Compound  Space group  Functional  Remark  ΔE_mix vs. Pmmn ScSCl and Pmmn ScSeCl [meV/atom]
Sc4Se3SCl4  Fmm2  LC-ωPBE  doubtful: it includes the strain energy of another functional's geometry  3.844